First-principles data

rev-vdW-DF2//r2SCAN+rVV10 predicts that a neutral Sn atom on Ga's site in bare GaN(11-20) surface (slab model with a 1.14 nm² lateral cell) (remark: r2SCAN+rVV10 missed its lab check; may include the trapping of the dopant's carrier) has a segregation energy from the fifth atomic layer to the top atomic layer (negative if favourable) of -1.76 eV, a segregation energy from the fifth atomic layer to the second atomic layer (negative if favourable) of -0.38 eV, a segregation energy from the fifth atomic layer to the third atomic layer (negative if favourable) of -0.21 eV and a segregation energy from the fifth atomic layer to the fourth atomic layer (negative if favourable) of 0.05 eV.